Computed values

formula	space group	theory	result	expt.
CaSnO3	R-3	SevenNet-0 (machine-learned potential)	C44 50.90 GPa; polycrystalline Poisson's ratio ν (Hill average) 0.312; polycrystalline P-wave velocity 6.211 km/s; shear sound speed (polycrystalline) 3.249 km/s; Debye temperature from elastic constants 450.6 K	CaSnO3 (orthorhombic, Pnma): longitudinal speed of sound 6.97 km/s (polycrystal), transverse speed of sound 4.02 km/s (polycrystal)
InAlO3	R3c, #161	SevenNet-0 (machine-learned potential)	C44 71.95 GPa; frequency of the highest optical mode at Γ in the computed cell 649.2 cm-1; polycrystalline Poisson's ratio ν (Hill average) 0.284; polycrystalline P-wave velocity 6.722 km/s; shear sound speed (polycrystalline) 3.692 km/s; Debye temperature from elastic constants 558.4 K	-
BiSbSe3	R3m	PBEsol+D3	C44 43.53 GPa; polycrystalline Poisson's ratio ν (Hill average) 0.254	-
HgZnSSe	P3m1, #156	r2SCAN+rVV10	C44 15.75 GPa; polycrystalline Poisson's ratio ν (Hill average) 0.362; polycrystalline P-wave velocity 3.711 km/s; shear sound speed (polycrystalline) 1.728 km/s; Debye temperature from elastic constants 201.0 K	-